[LAK on r²SCAN geometries] amorphous In-Ga oxide (In:Ga = 3:1), O atom (bonded to 4 In and 1 Ga at 2.15 to 2.51 Å), defect-free, quenched sample 4 (remark: such values missed their lab check; a learned potential made the glass): oxygen-17 quadrupolar coupling C_Q = 2.07 MHz
[RPBE//rev-vdW-DF2] reaction MoF* → Mo* + F* on Mo(110) precovered with 10.7 F per nm², 1.12 nm² cell (remark: the layer has a lower arrangement that the search missed; the saddle has no imaginary mode on a rigid slab; the layer rearranges into a higher form than its reference, and a lower one may exist): transition-state destabilisation relative to the clean surface, both energies referenced to the gas (positive = less stable) = 0.75 eV
[RPBE ΔSCF on r²SCAN+rVV10 geometries] clean Rh(111) surface, Co atom (in C10H10Co2O4; bonded to 4 C and H, and to 2 Rh of the surface) of reacted dicobalt hexacarbonyl tert-butylacetylene (split into C10H10Co2O4 (on Rh) and 2 × CO (on Rh)), coverage 1.01 per nm² (remark: its lab check passed, but had no case like this; its calibration, in a metal, may not carry over; other products may be lower; less sure for a transition metal in a compound): Co 2p3/2 binding energy (referenced to the Fermi level, calibrated to one measured line) = 778.93 eV
[transition-state theory on r²SCAN+rVV10 (no better than guessing on published processes)] bare Ru(0001) versus amorphous SiO2 with 4.1 OH per nm², initial uptake of (2,4-dimethylpentadienyl)(ethylcyclopentadienyl)ruthenium after the inhibitor aniline (100 Pa; a full layer wherever it stays), precursor at 10 Pa (remark: this method missed its lab check on sticking probabilities; first steps on ideal surfaces, not a film's selectivity; one patch of a glass that a learned potential made; the limits are for a further step that takes 1 s or no time; the slab has a lower form; this approach missed its lab check on selectivity; uptake on Ru(0001) may be too high; uptake on SiO2 is rough): lower bound on the uptake rate on Ru(0001) relative to that on SiO₂ at 150 °C, as log10 = 0.0, upper limit of log10 of the uptake rate on Ru(0001) over that on SiO₂ at 150 °C = 7.8
[r²SCAN-D4//ωB97X-D3(BJ)] reaction Ag(N₂)(g) + e⁻ → Ag⁻(g) + N₂(g) (remark: not checked against measurements): thermochemical onset at 0 K = -1.20 eV
[r²SCAN+rVV10] Si(100)-(2×1):H with one H on each dimer atom, etch step (*Ge)2(*SiH)SiH + H2O2(g) → (*Ge)2SiH(OH) + *SiH(OH) (H2O2 breaking the Si-Si dimer bond; Ge in place of two of the site's Si neighbours), 1.18 nm² cell (remark: other bonds change too): difference in zero-point vibrational energy between the product and the separated reactants = 0.05 eV
[RPBE on rescaled r²SCAN geometries] Nb (Im-3m), free-standing 2.99 nm thick (100) film, 18 atomic layers, 300 K, current along [001] (remark: not checked against measurements): G_ball/W = 54.5 G₀/nm, ballistic conductance per unit cross-sectional area = 1.40 ×10¹⁵ S/m², per-area ballistic conductance ratio (G/A)/(G/A)_bulk = 0.741, σ/σ_bulk in the constant relaxation time approximation with τ = τ_bulk = 0.622
[transition-state theory on rev-vdW-DF2//r²SCAN+rVV10] amorphous SiO2 with 4.1 F per nm², reaction F* + aniline → NHPh* + HF, 1.45 nm² cell, gas at 10 Pa (remark: this method missed its lab check on sticking probabilities; one patch of a glass that a learned potential made; the slab has a lower form): log10 of the net turnover frequency in s⁻¹ at 150 °C, neglecting competing reactions = -9.9, log10 of the net turnover frequency in s⁻¹ at 250 °C, neglecting competing reactions = -8.3, log10 of the net turnover frequency in s⁻¹ at 350 °C, neglecting competing reactions = -7.1, log10 of the net turnover frequency in s⁻¹ at 450 °C, neglecting competing reactions = -6.2
[r²SCAN+rVV10] isolated slab with 8 metal-atom layers built from bulk ferroelectric Pca21 Hf₀.₅Zr₀.₅O₂ in the (101) orientation, polar axis c, Hf and Zr in alternate planes, with 1 × (NH2⁻ added on the positive face and H⁺ added on the negative face) per 37 Å² cell (remark: not checked against measurements): layer-averaged bond length for cation layer 1 (layer 1 at the positive polar face) = 2.083 angstrom, layer-averaged bond length for cation layer 2 (layer 1 at the positive polar face) = 2.158 angstrom, layer-averaged bond length for cation layer 3 (layer 1 at the positive polar face) = 2.147 angstrom, layer-averaged bond length for cation layer 4 (layer 1 at the positive polar face) = 2.140 angstrom, layer-averaged bond length for cation layer 5 (layer 1 at the positive polar face) = 2.140 angstrom, layer-averaged bond length for cation layer 6 (layer 1 at the positive polar face) = 2.139 angstrom
[transition-state theory on PBE0-D3(BJ)//ωB97M-V] gas-phase reaction Y(MeCp)3 + HF → Y(MeCp)2F + MeCpH (remark: not checked against measurements; the reactants first form a complex; the barrier from the reactants' complex may be much higher; at the collision or kT/h limit): log10 of the reaction frequency per molecule (s⁻¹) in 100 Pa of co-reactant at 200 °C = 6.9
[B3LYP-D4/C-PCM with no outer waters] [Al(C₃H₂O₄)(OH)(H₂O)₃]⁰(aq), octahedral, singlet, ligand bound by 2 carboxyl O; ligand, in any protonation state: malonate: highest harmonic vibrational frequency = 3852 cm-1
[B2GP-PLYP-D3(BJ)//ωB97X-D3(BJ)] ionizing electron–Rh(O₂CH)₃ collision in the gas phase that yields the Rh(O₂CH)₂ cation, a neutral O₂CH fragment and 2 free electrons (remark: not checked against measurements; a ground state's spin is unsure): thermochemical onset at 0 K = 12.34 eV
[HSE06 on r²SCAN geometries] amorphous InGaZnO4 of low density (4.75 g/cm³), Zn atom (bonded to 4 O at 1.89 to 2.12 Å), defect-free, quenched sample 1 (remark: such values missed their lab check; a learned potential made the glass): C_Q (e²qQ/h) of ⁶⁷Zn = 24.7 MHz
[HSE06 ΔSCF] SiO2 on the polar faces of GaN, Si atom (bonded to 4 O at 1.60 to 1.63 Å; 1.5 Å from the defect's centre; 5.1 Å into the amorphous SiO2 from the interface at the Ga face (0001) of GaN) at an O vacancy (charge +2; 4.4 Å into the amorphous SiO2 from the interface at the Ga face (0001) of GaN) in a stack (remark: atoms' shifts narrowly missed their lab check; one small model of the interface; includes a wider rearrangement of the stack; atoms move off their sites; the defect has rebonded away from its first site; the frozen core made Si's shifts 12% too large in test molecules): ΔBE (Si 2p, same atom, with defect minus without) = 0.64 eV
[HSE] H_i in the interfacial region of SiO₂ on Si(110), 5.2 Å into the amorphous SiO2 from interface 2, bonded to 1 O at charge +1, bonded to 1 Si at charge -1 (remark: one site in one model; a metastable level; a lower state of another sort isn't counted; its depth differs with its charge; this method missed its lab check; includes rebonding): configuration-coordinate difference ΔQ between the 0 and -1 charge states = 6.8 amu^½ Å
[LDA] R-stacked bilayer of trigonal prismatic WS₂ with the top-layer anions directly above the bottom-layer metal atoms, sites lettered from the bottom, anions in capitals (remark: not checked against measurements): interlayer distance between facing atomic planes = 2.934 angstrom, electrostatic potential offset between vacuum plateaus (top minus bottom) = -79.9 mV, rigid-layer shear (C) mode frequency = 19.7 cm-1, rigid-layer breathing mode frequency = 29.6 cm-1, VB1–VB2 splitting at K = 92 meV, mean on-site electrostatic potential of the top layer with respect to that of the bottom layer = -78.7 mV
[rev-vdW-DF2] the reaction Al(N(CH3)2)2Cl* → Al(N(CH3)2)2* + Cl* on Al/Ir-terminated IrAl(110) (remark: this method missed its lab check): E_TS − E_IS, with the adsorbed reactant as initial state = 0.68 eV, apparent activation energy relative to the gas-phase reactant = -2.30 eV
[CCSD(T)//ωB97X-D3(BJ)] the gas-phase dissociative electron attachment e⁻ + MoHCl2 → MoHCl + Cl⁻ (remark: not checked against measurements): thermochemical onset at 0 K = 0.40 eV
[r²SCAN] tungsten (Im3̄m), in tension along [110], other stresses relaxed: relative change in volume ΔV/V_0 under 15% tensile strain = 7.9 %, relative change in volume ΔV/V_0 under 17.5% tensile strain = 9.6 %, relative change in volume ΔV/V_0 under 20% tensile strain = 11.3 %
[CCSD(T)//ωB97X-D3(BJ)] dissociative attachment of a free electron to CH₂FCl (gas phase, products CH₂Cl⁻ and F) (remark: not checked against measurements): thermochemical onset at 0 K = 4.00 eV
[GGA-PBEsol] anatase-type TiO₂ containing 1 interstitial H and 1 Ti-site Dy for every 8 formula units, lowest arrangement found, stress-free, space group P1, the ideal anatase cell's axes a ≤ b, single domain at 0 K and fixed strain (remark: the same calculation in r2SCAN+rVV10 missed its lab check; the cell is polar, so this may be a frozen ferroelectric's response): differential permittivity along b averaged over fields from −1 to +1 MV/cm = 70.9, b-axis induced polarization at E = 1 MV/cm (stiffer bias polarity) = 5.70 μC/cm2, energy-storage density W at E = 1 MV/cm (E ∥ b, stiffer polarity) = 2.50 J/cm³, induced polarization along b at 1 MV/cm for the field polarity with the larger response = 6.69 μC/cm2, energy storage density at 1 MV/cm along b, in the softer direction = 2.85 J/cm³
[RPBE on rescaled r²SCAN geometries] Ru (P63/mmc), Cl trapped at a vacancy, vacancies in equilibrium, under 1 bar of Cl2, if no compound forms (remark: not checked against measurements): common logarithm of the equilibrium Cl-to-host atom ratio in solid solution at 100 °C = -56.4, common logarithm of the equilibrium Cl-to-host atom ratio in solid solution at 400 °C = -33.1, common logarithm of the equilibrium Cl-to-host atom ratio in solid solution at 800 °C = -22.2
[transition-state theory on ωB97M-V//r²SCAN+rVV10] hydroxylated m-ZrO₂(1̄11), bridging OH coverage 4.5 nm⁻², HfCl4 adsorbed on a full inhibitor layer of acetylacetone (enol) (bound by Hacac + OH* → C5H7O2* + H2O; 3.0 per nm²), less one molecule per cell,, 1.33 nm² cell, gas at 10 Pa (remark: not checked against measurements; the reference layer relaxed to a lower form; with estimated vibrations): log10 of the fractional coverage of physisorbed or chemisorbed intact molecules in equilibrium with the gas at 250 °C, not counting reactions = 0.0
[r²SCAN] wurtzite Al₀.₇₅Sc₀.₂₅N:Si with 6.25% cation-site substitution and 2.08% of cation sites vacant for charge compensation, stress-free, one quasi-random Al32Sc12Si3N48 cell (remark: not checked against measurements): a lattice parameter = 3.216 angstrom, unit-cell parameter c = 5.006 angstrom